## TiAl [P-3m1], (10-10) face, film 5.1 angstroms in thickness
LDA results
remark: doubtful: it includes the strain energy of another functional's geometry
surface energy γ: 1.63 J m-2

## VGe2Sb [R3m], (11-20) face, film 5.5 angstroms in thickness
LDA+SOC results
remark: doubtful: it includes the strain energy of another functional's geometry
surface energy γ: 0.77 J m-2